crystal, space group, case, functional, lowest zone-centre optic mode frequency (negative when imaginary) [cm^-1]
YMg₂, "P6/mmm, no. 191", -, PET-MAD-S 1.6 (machine-learned potential), 60.28
Tl₂AuCuO₂, "C2/m, no. 12", -, PBEsol, 41.60
CaMg₂Bi₂, "P3̄m1, no. 164", under uniaxial strain of -1% in the [11̄00] direction, r2SCAN, 58.91
fluorite-type CoSi2, Fm-3m, -, PET-OMat-S (machine-learned potential), 318.7